Calculated properties

Calculations on orthorhombic Ba4Zn2AgAl in #25 with DFT-PBEsol (remark: doubtful: the cell and its end members may not have kept one structure) yield an excess enthalpy over a mechanical mixture of Pmm2 Ba4Zn3Al and Pmm2 Ba4Ag3Al of 3.852 meV atom⁻¹.